With r2SCAN+rVV10, we obtain for a rearranged form of amorphous Al2O3 with F, after adsorbing 1.8 HF per nm² (1.11 nm² cell) (remark: a rebuilt layer, which a real surface needn't reach; one patch of a glass that a learned potential made) a mean QTAIM (Bader) atomic charge of added H bonded to 1 O of 0.66 e and a ⟨d(H–O)⟩ for added H bonded to 1 O of 0.975 Å.

Calculations on HF-exposed hydroxylated m-HfO2(001) (starting surface 7.6 bridging OH/nm², HF uptake 5.7 per nm²) (1.05 nm^2 surface supercell) with r2SCAN+rVV10 (remark: a rebuilt layer, which a real surface needn't reach) yield a mean QTAIM (Bader) atomic charge of added H bonded to 1 O of 0.64 e and a ⟨d(H–O)⟩ for added H bonded to 1 O of 0.975 Å.

With r2SCAN+rVV10, we obtain for initially bare Si(100), with buckled dimers (p(2×2)), after adsorbing 0.8 HF per nm² (1.18 nm² cell) a mean QTAIM (Bader) atomic charge of added H bonded to 1 Si of -0.66 e and a ⟨d(H–Si)⟩ for added H bonded to 1 Si of 1.492 Å.

Calculations on β-Si3N4(10-10) after exchange of 2.3 N/nm² for Cl at a Cl:N ratio of 3:1, starting from the bare surface (1.32 nm^2 surface supercell) with r2SCAN+rVV10 (remark: a rebuilt layer, which a real surface needn't reach) yield a mean QTAIM (Bader) atomic charge of added Cl bonded to 1 Si of -0.78 e and a ⟨d(Cl–Si)⟩ for added Cl bonded to 1 Si of 2.035 Å.

With r2SCAN+rVV10, we obtain for hydroxylated α-quartz SiO2(0001) (9.7 geminal silanols/nm²) after adsorption of 0.7 HCl/nm² (1.44 nm^2 surface supercell) a mean QTAIM (Bader) atomic charge of added Cl bonded to 1 H of -0.44 e and a ⟨d(Cl–H)⟩ for added Cl bonded to 1 H of 1.333 Å.

Calculations on AlN(10-10), with one F on each top Al and one H on each top N, after adsorbing 1.1 HF per nm² (0.93 nm^2 surface supercell) with r2SCAN+rVV10 yield a mean QTAIM (Bader) atomic charge of added F bonded to 1 H of -0.76 e and a ⟨d(F–H)⟩ for added F bonded to 1 H of 0.940 Å.